Computed values

According to hybrid DFT (HSE06), ordered In$_{0.2}$Ga$_{0.8}$P$_{0.4}$Sb$_{0.6}$(11$\bar{2}$0) (R3m) (4.2 Å thick) has a calculated energy gap of 1.94 eV.

At the r²SCAN+rVV10 level, CaY2Zn2 (P4/mbm) shows a calculated energy gap of 0.00 eV.

According to hybrid DFT (HSE06), Ag$_{5}$Au$_{6}$Ge (Immm) has a calculated energy gap of 0.00 eV.

Experiment gives bulk AgCsTeS3 (β-KAgTeS3 type) a band gap of 2.4 eV. According to hybrid DFT (HSE06), AgCsTeS$_{3}$(0 0 1) (P2$_{1}$/c) (12.2 Å thick) has a calculated energy gap of 0.52 eV.

At the vdW-DF-cx level, KRbCdCl2Br2 (Cmcm) shows a calculated energy gap of 2.83 eV.

At the hybrid DFT (HSE06) level, ordered In$_{0.6}$Ga$_{0.4}$As$_{0.6}$Sb$_{0.4}$(0 1 0) (Imm2) (6.5 Å thick) shows a calculated energy gap of 0.24 eV.

At the HSE12s level, Ga$_{2}$AgPtSr(1 0 0) (P4/nmm) (4.4 Å thick) shows a calculated energy gap of 0.00 eV.

In the lab, bulk Ta2Ge (phase not stated) shows a band gap of 0 eV (a metal, no gap). According to HISS, the (101) surface of Ta2Ge (I4/mcm) (6.0 Å film) has a calculated energy gap of 0.00 eV.

According to DFT (LDA), the (10-11) surface of Sn4SbP2 (R-3m) (10.5 Å film) has a calculated energy gap of 0.00 eV.

According to hybrid DFT (HSE06), a thin film exposing the (101) face of RuW$_{4}$V$_{5}$ (roughly 9 Å in thickness, a {510} face of the cubic parent, outermost vanadium substituted with tantalum) has a calculated energy gap of 0.00 eV.

At the hybrid DFT (HSE06) level, ordered ZnGeSb$_{1.5}$P$_{0.5}$ (C2) shows a calculated energy gap of 0.81 eV.

According to DFT (LDA), Hg$_{2}$CdS$_{3}$ (Cmc2$_{1}$) has a calculated energy gap of 0.00 eV.